Calculated properties

formula & symmetry & functional & result & lab value \\
\hline
RbIO$_4$ & No. 141 & r2SCAN & ρ 3.47 g/cc; decomposition energy (negative if stable) 137 meV per atom; cohesive energy E$_c$ 2.93 eV per atom & RbIO4 (tetragonal H0_4, I41/a): density = 3.918 g/cm³ \\
BiBa$_2$FrAt$_2$ & No. 164 & r2SCAN+rVV10 & ρ 6.02 g/cc & - \\
Ti$_2$ON & No. 123 & PBE & ρ 5.39 g/cc; cohesive energy E$_c$ 6.76 eV per atom; density of states at the Fermi level 0.56 per eV per atom & - \\
Na$_5$KO$_3$ & No. 119 & r2SCAN & ρ 2.46 g/cc; decomposition energy (negative if stable) 48 meV per atom; cohesive energy E$_c$ 2.92 eV per atom & - \\